Simulation summary

r2SCAN+rVV10 predicts that SrCa5Se6 in C2/m (at 300 K) has a lattice heat conductivity of 9.1 W/m-K, an isotopically pure κph of 9.6 W/m-K, a lattice thermal conductivity κL for 100 nm grains of 5.4 W/m-K, a lattice contribution to the thermal diffusivity of 6.1 mm²/s, an isochoric heat capacity per unit volume of 1.49 MJ/(m³ K) and a Cv-weighted anharmonic phonon linewidth as % of frequency of 0.82. r2SCAN and r2SCAN+rVV10 gives ZnSeO3·H2O in P21/c a maximum polar LO phonon wavenumber of 3575 1/cm. r2SCAN+rVV10 gives Ba3Se2S in Immm a specific heat at constant volume at 298 K of 0.242 J g⁻¹ K⁻¹. r2SCAN+rVV10 predicts that BaAs2P in C2/m has a maximum phonon frequency of 435 1/cm, an average phonon wavenumber of 167 1/cm, a ΘD from the first moment of the phonon DOS of 321 K, a largest phonon band gap of 62 1/cm, a zero-point vibrational energy (ZPVE) of 31.1 meV atom⁻¹ and a specific heat at constant volume at 298 K of 0.292 J g⁻¹ K⁻¹. PBEsol+U gives BaCaFe4O8 in P-31m an optical permittivity ε_opt of 4.90, an ionic contribution to the dielectric constant of 14.0, a refractive index (RI) of 2.21, a birefringence of 0.166, a reflectance R (hν < Eg) of 0.143 and a high-frequency polarizability α∞ of 26.0 Å³ per formula unit. r2SCAN+rVV10 gives AgSbS in Pnma (remark: without LO-TO splitting) a top zone-centre optical mode of 350 1/cm. r²SCAN gives Cs2AlP3O10 in P2_1/c a root-mean-square displacement of cesium atoms along a at 298 K of 0.150 Å, a b-axis RMS displacement of Cs at 298 K of 0.148 Å, a 298 K rms displacement ⟨u_c²⟩^(1/2) of cesium atoms of 0.135 Å, a root-mean-square displacement of aluminum atoms along a at 298 K of 0.096 Å, a b-axis RMS displacement of Al at 298 K of 0.096 Å and a 298 K rms displacement ⟨u_c²⟩^(1/2) of aluminum atoms of 0.076 Å. r2SCAN+U predicts that NiMn2Ti3(PO4)6 in R3 has a specific heat at constant volume at 298 K of 0.667 J g⁻¹ K⁻¹. r²SCAN predicts that SrCoSi in P4/nmm has a superconducting Tc (mu* = 0.10) of 0.00 K and a superconducting Tc (mu* = 0.16) of 0.00 K. r2SCAN+rVV10 predicts that La4N2Se3 in C2/c (at 600 K) has an intragrain lattice thermal conductivity along a for a grain size of 100 nm of 1.1 W/m-K, a κL ∥ b (within one 100 nm grain) of 1.2 W/m-K and a grain-interior phonon thermal conductivity parallel to c at 100 nm grain size of 1.1 W/m-K. r²SCAN predicts that Cs2PaF7 in C2/c has a phonon free energy Fph(50 K) of 38 meV atom⁻¹, a phonon free energy Fph(100 K) of 33 meV atom⁻¹, a phonon free energy Fph(200 K) of 13 meV atom⁻¹, a phonon free energy Fph(298 K) of -17 meV atom⁻¹, a phonon free energy Fph(600 K) of -149 meV atom⁻¹ and a phonon free energy Fph(1000 K) of -382 meV atom⁻¹. r²SCAN predicts that Ca2Pt3O8 in C2/m has an average on-site force constant of Ca of 128 N/m, an average on-site force constant of Pt of 675 N/m and an average on-site force constant of O of 237 N/m. r2SCAN + SOC predicts that holes in CuBO2 in I-42d (remark: The undoped crystal's own electrons and holes change the coefficient by 10 μV/K or more up to 10¹⁹ per cm³ at 900 K, and the second set's often at heavier doping and lower temperature too. Those values, of which some even have their sign reversed, hang on the gap, and on giving electrons and holes the same relaxation time. r2SCAN usually makes a gap too narrow. HSE06 gives these bands a gap of 2.85 eV; The holes are so heavy that they may hop rather than move in bands, which the calculation assumes) has a 900 K Seebeck coefficient when doped to 1e+18 carriers per cubic centimeter of -517 μV K⁻¹, a 900 K Seebeck coefficient when doped to 1e+19 carriers per cubic centimeter of 496 μV K⁻¹, a 900 K Seebeck coefficient when doped to 1e+20 carriers per cubic centimeter of 528 μV K⁻¹ and a 900 K Seebeck coefficient when doped to 1e+21 carriers per cubic centimeter of 332 μV K⁻¹. r²SCAN gives Ta2Co2GaSb in I-42d a maximum polar LO phonon wavenumber of 331 1/cm. r²SCAN predicts that Ti2MnRh2CuGa2 in P-4m2 has a phonon energy at which the cumulative resistivity at 77 K reaches 50% of its total of 14 meV. r²SCAN predicts that BaTiTeO6 in P312 (at 300 K) has a 50% quantile of the κL-weighted phonon frequency distribution of 60 1/cm and a 90% quantile of the κL-weighted phonon frequency distribution of 178 1/cm.